First-principles data

## SnGeTe₃ (P3̄1m)
r2SCAN+rVV10 results
V/N: 32 Å³/atom

## Cu₂FeSiSe₄ (I4̄2m)
r²SCAN results
magnetization M: 0.0 μB/atom

## YBi₇V₂₄O₇₂ (C2)
HSE results
calculated bandgap: 3.9 eV

## spinel zinc indate, (100) facet
r²SCAN results
specific surface energy: 1.1 J m⁻²

## In₃Te₂Se₂ (C2/m)
r2SCAN+rVV10 results
density: 6.47 g/cm^3
formation energy with respect to competing phases: 34 meV atom⁻¹
crystal binding energy relative to isolated atoms: 3.14 eV atom⁻¹
total density of states (TDOS) at EF: 0.20 per eV per atom

## Y2C electride (R-3m)
r2SCAN+rVV10 results
magnetization M: 0.1 μB/atom

## TiW₁₇Se₃₆ (P6̄m2)
HSE06+D3 results
density: 9.78 g/cm^3
formation energy with respect to competing phases: 24 meV atom⁻¹

## cubic magnesium hexafluorozirconate, gap: HSE06, wavelength: 589, thickness: 500
r2SCAN with independent particles and HSE06's gap results
polarization-dependent absorption edge shift: 0.00 eV
absorption coefficient at 589 nm: 0.00 per μm
photovoltaic efficiency limit for an absorber thickness of 500 nm: 0.0 %
ε∞ (IPA): 1.95
Abbe number (νd): 81.8